DFT results

Crystal  Case  Theory  Remark  Result
Cl-covered Al(110) at a coverage of 17.8 Cl atoms/nm², starting from the clean surface  reaction Cl(g) → Cl(surface), surface unit cell of 0.90 nm²  RPBE//r2SCAN+rVV10  r2SCAN+rVV10 missed its lab check; a rebuilt layer, which a real surface needn't reach  mean reaction energy (from zero up to this coverage) -3.15 eV
N-covered Cu(100) at a coverage of 7.9 N atoms/nm², starting from the clean surface  reaction 1/2 N2(g) → N(surface), surface unit cell of 1.01 nm²  r2SCAN+rVV10  this method missed its lab check  mean reaction energy (from zero up to this coverage) 0.05 eV; mean reaction energy (from 3.9 per nm² up to this coverage) 0.04 eV